Simulation summary

## (100)-oriented B3 Ba2 Ca1 N6 Na1 Sr1 surface (space group C2/m)
DFT-r2SCAN results
surface formation energy: 2.03 J m-2

## Zr6TaAlC8 (space group Fm-3m)
DFT-r2SCAN results
shear elastic modulus: 167 GPa
Young's modulus: 404 GPa

## Ga6 Se1 Te5 (space group P-1)
the study of doping limits (r2SCAN+rVV10, against HSE06's band edges) results
p-type doping limit above the VBM: -0.59 eV

## Cu1 F18 Nb3 (space group R-3)
DFT-HSE06 results
calculated VBM–CBM gap: 3.69 eV

## Al1 Li1 Sb2 Se2 Sr3 (space group P2_1/c)
DFT-r2SCAN results
density: 4.39 g/cm^3
formation energy with respect to competing phases: -4 meV atom⁻¹
E_coh per atom: 3.81 eV/atom

## Na3VSe4 (space group P-421c)
DFT-HSE06 results
calculated minimum direct band gap: 1.47 eV

## NdAg9Au17 (space group Imm2)
DFT-r2SCAN results
ΔHf: -0.10 eV/atom

## Co5Ga4As2 (space group R-3m)
DFT-r2SCAN results
density: 7.61 g/cm^3
formation energy with respect to competing phases: 162 meV atom⁻¹
E_coh per atom: 3.77 eV/atom
density of states at the Fermi level: 0.35 per eV per atom